ordered SrTe0.25Se0.75 in No. 166, using the Ba4TeSe3 cell parameters by RS-DDH -> calculated bandgap 3.12 eV
Na2AcBiSe4 in No. 10 by B3PW91 -> calculated bandgap 2.45 eV
Rb4AuHCl2 in No. 10 by r²SCAN0 -> calculated bandgap 4.29 eV
TeSe7O18 in No. 146 by DFT-LDA -> calculated bandgap 1.67 eV
strontium orthogermanate in No. 70 by RS-DDH -> calculated bandgap 6.61 eV
WNbRuCu in No. 10 by r²SCAN+rVV10 -> calculated bandgap 0.00 eV
Ga2PN in No. 26 by HSE -> calculated bandgap 1.04 eV
Sc2Au3Zn in No. 164 by HISS+SOC -> calculated bandgap 0.00 eV
WAl5 in No. 155 by HISS -> calculated bandgap 0.00 eV
Hf2ZrCN2 in No. 139 by DFT-LDA -> calculated bandgap 0.00 eV
ordered Mg0.75Zn0.25O in No. 44, external pressure of 4 GPa by DSH -> calculated bandgap 6.08 eV
Ca3Cd2 in No. 164 by optPBE-vdW -> calculated bandgap 0.00 eV